Calculated properties

r²SCAN gives Pt3 Ru2 (R-3m) an enthalpy of formation of -0.02 eV/atom.

r²SCAN predicts that In1 S3 Sc3 Se3 (R3) (superlattice with a 1 + 1 repeat) has an enthalpy of formation of -1.69 eV/atom.